Simulation summary

Within r2SCAN+rVV10, Li6Ag4Cd2In7AsSe4S16 in I-4 is found to have a volume per atom of 23.6 Å³/atom.
Within HSE06, PrRhTe in F-43m (remark: 4f levels left out) is found to have a theoretical direct band gap of 1.40 eV and a theoretical band gap with SOC of 1.16 eV.